Computed values

Formula	Case	Functional	Remark	Result
a-InGaZnO₄ cooled at a rate of 3 × 10¹² K/s	O atom (bonded to 2 In and 2 Zn; 3.01 Å from the defect) at interstitial H (charge -1; as a hydroxyl; nearest metals Zn at 2.5 Å, In at 2.6 Å, In at 2.7 Å, In at 2.7 Å and In at 2.7 Å)	r2SCAN meta-GGA	such values missed their lab check; a learned potential made the glass; metals trap two of the electrons, and in HSE06 such forms are almost never as stable as charge +1; includes a lasting rearrangement of the glass	quadrupole coupling C_Q of ¹⁷O -1.21 MHz; field-gradient asymmetry η 0.51
amorphous phase of In-Ga-Zn-O with 3:2:1 cation stoichiometry	O atom (bonded to 1 In and 2 Ga; to 2 In and 1 Ga without the defect; 2.46 Å from the defect) at an O vacancy holding two H (charge 0; as two H on metals; the missing O was bonded to 2 In and 2 Ga; nearest metals Ga at 1.6 Å, Ga at 1.9 Å, In at 2.9 Å, In at 3.4 Å and In at 3.5 Å)	LAK on r²SCAN geometries	such values missed their lab check; a learned potential made the glass; includes a lasting rearrangement of the glass	quadrupole coupling C_Q of ¹⁷O 4.42 MHz
amorphous indium-gallium oxide (1:5 In:Ga)	O atom (bonded to 1 In and 2 Ga; 3.18 Å from the defect) at an O vacancy (charge +2; the missing O was bonded to 2 In and 2 Ga; nearest metals Ga at 1.7 Å, Ga at 2.2 Å, In at 2.5 Å, In at 2.9 Å and Ga at 3.1 Å)	HSE06 on r²SCAN geometries	such values missed their lab check; a learned potential made the glass; includes a lasting rearrangement of the glass	quadrupole coupling C_Q of ¹⁷O 6.55 MHz
amorphous In-Ga-Zn oxide (In:Ga:Zn = 2:1:1)	O atom (bonded to 1 In, 2 Ga and 1 Zn; 2.76 Å from the defect) at an O vacancy holding one H (charge -1; as H on metal; the missing O was bonded to 2 In and 1 Ga; nearest metals In at 2.0 Å, In at 2.1 Å, Ga at 2.1 Å, Zn at 2.7 Å and Zn at 3.2 Å)	LAK on r²SCAN geometries	such values missed their lab check; a learned potential made the glass; it may ionize in a larger cell; metals trap two of the electrons, and in HSE06 such forms are almost never as stable as charge +1	quadrupole coupling C_Q of ¹⁷O -2.61 MHz
amorphous indium-zinc oxide (2:1 In:Zn)	O atom (bonded to 3 In and 1 Zn; 2.25 Å from the defect) at interstitial H (charge -1; as H on metal; nearest metals In at 1.7 Å, Zn at 1.8 Å, In at 2.1 Å, In at 3.3 Å and In at 3.4 Å)	r2SCAN meta-GGA	such values missed their lab check; a learned potential made the glass; usually not the lowest form at this charge	quadrupole coupling C_Q of ¹⁷O 1.53 MHz; field-gradient asymmetry η 0.66
amorphous gallium-zinc oxide (2:1 Ga:Zn)	O atom (bonded to 3 Ga; 2.85 Å from the defect) at interstitial H (charge +1; as a hydroxyl; nearest metals Zn at 2.3 Å, Ga at 2.4 Å, Zn at 2.5 Å, Ga at 2.7 Å and Ga at 3.2 Å)	r2SCAN meta-GGA	such values missed their lab check; a learned potential made the glass; includes a lasting rearrangement of the glass	quadrupole coupling C_Q of ¹⁷O 6.21 MHz; field-gradient asymmetry η 0.13
amorphous In-Ga-Zn oxide (In:Ga:Zn = 2:1:2)	O atom (bonded to 1 In, 1 Ga and 2 Zn; 3.22 Å from the defect) at interstitial H (charge +1; as a hydroxyl; nearest metals Zn at 2.4 Å, Zn at 2.5 Å, Zn at 2.5 Å, In at 2.6 Å and In at 3.0 Å)	LAK on r²SCAN geometries	such values missed their lab check; a learned potential made the glass; includes a lasting rearrangement of the glass	quadrupole coupling C_Q of ¹⁷O 1.63 MHz
amorphous In-Ga oxide (In:Ga = 1:2)	O atom (bonded to 3 Ga; 2.88 Å from the defect) at an O vacancy holding one H (charge -1; as H on metal; the missing O was bonded to 3 Ga; nearest metals Ga at 1.9 Å, Ga at 2.1 Å, Ga at 2.4 Å, Ga at 2.7 Å and Ga at 3.4 Å)	HSE06 on r²SCAN geometries	such values missed their lab check; a learned potential made the glass; it may ionize in a larger cell; metals trap two of the electrons, and in HSE06 such forms are almost never as stable as charge +1	quadrupole coupling C_Q of ¹⁷O 5.76 MHz
amorphous gallium-zinc oxide (1:5 Ga:Zn)	O atom (bonded to 2 Ga and 2 Zn; to 2 Ga and 1 Zn without the defect; 2.41 Å from the defect) at an O vacancy (charge +2; the missing O was bonded to 1 Ga and 3 Zn; nearest metals Ga at 2.0 Å, Zn at 2.1 Å, Zn at 2.6 Å, Zn at 2.7 Å and Ga at 3.2 Å)	HSE06 on r²SCAN geometries	such values missed their lab check; a learned potential made the glass	quadrupole coupling C_Q of ¹⁷O -4.23 MHz
amorphous In-Ga-Zn oxide (In:Ga:Zn = 3:1:1)	O atom (bonded to 2 In and 2 Ga; 3.66 Å from the defect) at an O vacancy with one H 3.6 Å away (charge -1; as H on metal; the missing O was bonded to 3 In; the metals nearest to the vacant site are Ga at 1.7 Å, In at 1.7 Å, In at 2.3 Å, In at 3.1 Å and In at 3.1 Å)	HSE06 on r²SCAN geometries	such values missed their lab check; a learned potential made the glass; it may ionize in a larger cell; metals trap two of the electrons, and in HSE06 such forms are almost never as stable as charge +1	quadrupole coupling C_Q of ¹⁷O -3.23 MHz
amorphous In-Ga oxide (In:Ga = 3:1)	O atom (bonded to 1 In and 2 Ga at 1.92 to 2.13 Å), defect-free, quenched sample 7	LAK on r²SCAN geometries	such values missed their lab check; a learned potential made the glass	quadrupole coupling C_Q of ¹⁷O 2.47 MHz
amorphous indium-zinc oxide (1:5 In:Zn)	O atom (neighbours Zn at 1.95 Å (which has 4 O), Zn at 1.96 Å (4 O), Zn at 2.15 Å (4 O), In at 2.18 Å (6 O); 2.9 Å from the defect) at an O vacancy holding one H (charge +1; as H on metal; the missing O was bonded to 2 In and 2 Zn; nearest metals Zn at 2.0 Å, Zn at 2.0 Å, In at 2.2 Å, In at 2.9 Å and Zn at 3.2 Å)	HSE06 on r²SCAN geometries	such values missed their lab check; a learned potential made the glass; the sign means little, as η is near 1	quadrupole coupling C_Q of ¹⁷O 1.64 MHz; field-gradient asymmetry η 0.77